Calculated properties

optB88-vdW//rev-vdW-DF2 predicts that the reaction Ru(chd)(CO)3* → Ru(CO)3* + chd* on Ru(10-11) (chd: 1,3-cyclohexadiene) (remark: this method puts whole depositions too far uphill; a ligand is bound by another atom than usual) has a reaction energy E$_{rxn}$, non-interacting separate adsorbates of -0.30 eV.
transition-state theory on HSE06-D3(BJ)//r2SCAN+rVV10 predicts that the reaction O-H* + BCl3 → O-BCl2* + HCl on amorphous Si$_{2}$N$_{2}$O functionalized with NH$_{2}$ at 1.7/nm², OH at 3.4/nm² and NH at 3.4/nm² (1.18 nm² cell, gas at 10 Pa) (remark: r2SCAN+rVV10 missed its lab check on sticking probabilities; a lower path may exist; a proton moves first, over the path's highest saddle; includes a surface proton's move; its edge-sharing tetrahedra may be unusually reactive; one patch of a glass that a learned potential made; the slab has a lower form) has an activation energy for reaction out of the adsorbed state from the Arrhenius equation at 250 °C of 0.31 eV and a log k (base 10, k in s⁻¹) for the surface reaction from the adsorbed state at 250 °C of 10.3.
transition-state theory on r2SCAN+rVV10 predicts that the reaction [C4H9O3P]H* + HfCl4 → [C4H9O3P]HfCl3* + HCl at a full inhibitor layer of butylphosphonic acid (bound by BuPO3H2 → PC4H10O3* + ½ H2; 5.9 per nm²), less one molecule per cell, on Mo (110), bare (1.54 nm² cell, gas at 10 Pa) (remark: not checked against measurements; a higher saddle may lie on the way; a lower path may exist; the reference layer relaxed to a lower form; with estimated vibrations) has an activation energy for reaction out of the adsorbed state from the Arrhenius equation at 250 °C of 2.27 eV, a log10 of the prefactor of the reaction from the adsorbed state in s⁻¹ at 250 °C of 12.5, a log k (base 10, k in s⁻¹) for the surface reaction from the adsorbed state at 250 °C of -9.4 and a lg of the reactive collision probability at the surface at 250 °C of -23.1.
r2SCAN+rVV10 predicts that a two-dimensional α-type In$_{2}$Se$_{3}$ monolayer (at -2% biaxial strain, uniform polarization reversal at fixed lattice, starting with the fourfold metal below and sixfold above, s is the path length over all atoms) (remark: not checked against measurements) has an electrostatic potential difference at s = 2.94 Å (top vacuum minus bottom vacuum) of -0.08 V, an electrostatic potential difference at s = 3.38 Å (top vacuum minus bottom vacuum) of 0.40 V, an electrostatic potential difference at s = 3.79 Å (top vacuum minus bottom vacuum) of 0.78 V, an electrostatic potential difference at s = 4.25 Å (top vacuum minus bottom vacuum) of 1.07 V, an electrostatic potential difference at s = 4.66 Å (top vacuum minus bottom vacuum) of 1.26 V and an electrostatic potential difference at s = 5.07 Å (top vacuum minus bottom vacuum) of 1.36 V.
ωB97M-V/C-PCM//B3LYP-D4 predicts that the cleavage of the Ge–H bond in the germanium cluster model Ge(GeH$_{3}$)$_{2}$F–H by HF in aqueous solution (3 further explicit waters, etchant at 1 mol/L, an alternative to the lowest path found, direct path with no adduct) (remark: this method missed its lab check; ωB97M-V's barriers for Ge and SiGe are far above those from measured etch rates) has a ΔG‡ at 25 °C (maximum rise in G from the reactants or any prior minimum) of 145.5 kJ/mol.
CCSD(T)//ωB97X-D3(BJ) gives the appearance of Br⁺ from gaseous BF$_{2}$Br under electron impact (co-products: BF$_{2}$ + 2 e⁻) (remark: not checked against measurements) a thermochemical onset at 0 K of 16.05 eV.
r2SCAN ΔSCF on r2SCAN+rVV10 geometries predicts that a Cl atom (bonded to Mo; accepting 2 H bonds from O; one of 4 alike) of intact adsorbed MoOCl4 on amorphous Al2O3 with 7.2 OH per nm² (coverage 0.90 per nm²) (remark: not checked against measurements; one small patch, and a learned potential made the glass; the surface is metastable, as it has a lower form) has an initial-state Cl 2p3/2 chemical shift referenced to Mo-bonded Cl in the free MoOCl$_{4}$ molecule of -0.79 eV.
r2SCAN meta-GGA gives cadmium interstitial in hydrogenated silicon nitride glass (SiN:H), 20 at.% hydrogen (charge 0, mean over cells' lowest sites) (remark: not checked against measurements; the glass is a bond-switching model; the glass settled further in some cells) an incorporation energy with respect to bulk Cd of 1.25 eV and a dissolution energy with respect to a free Cd atom of 0.18 eV.